Calculated properties

| crystal | symmetry | system | theory | remark | antiferromagnetic ordering temperature T_N by HSE06 total-energy mapping [K] | measured |
|---|---|---|---|---|---|---|
| F5Mn2 | C2/m, No. 12 | transition: Néel | HSE06 fit to orders, Monte Carlo | - | 163 | F5Mn2 (phase not stated): Néel temperature = 54 K (magnetic measurements) |
| ilmenite-type GeMnO3 | - | transition: Néel | HSE06 fit to orders, Monte Carlo | - | 98 | Néel temperature = 120 K (ilmenite, magnetic susceptibility) |
| NiO | P63/mmc | transition: Néel | HSE06 fit to orders, Monte Carlo | - | 286 | NiO (rocksalt): Néel temperature = 523 K |
| Ca3Cr4O8Sr | P4/mmm, No. 123 | transition: Néel | HSE06 fit to orders, Monte Carlo | - | 681 | - |
| FeO4Os | Pnc2, No. 30 | - | HSE06 fit to orders, Monte Carlo | classical, and 1140 K with the quantum factor | 735 | - |
| GeTcO4 | I41md | transition: Néel | HSE06 fit to orders, Monte Carlo | - | 185 | - |
| Bi3RuO7 | C2221 | - | HSE06 fit to orders, Monte Carlo | classical, and 352 K with the quantum factor | 211 | - |
| AlB3Mo2O9 | P-3c1, No. 165 | transition: Néel | HSE06 fit to orders, Monte Carlo | - | 10 | - |
| Fe2Li2O9Ru2 | P3c1, No. 158 | transition: Néel | HSE06 fit to orders, Monte Carlo | - | 546 | - |
| MgMoO3 | Pnma | transition: Néel | HSE06 fit to orders, Monte Carlo | - | 194 | - |
| CaVO3 | P4mm | transition: Néel | HSE06 fit to orders, Monte Carlo | - | 56 | - |
| MgO6Os2 | P42/mnm, No. 136 | couplings: orders-hse06, transition: Néel, kelvin: 300 | HSE06 fit to orders, Monte Carlo | classical, and 1400 K with the quantum factor | 840 | - |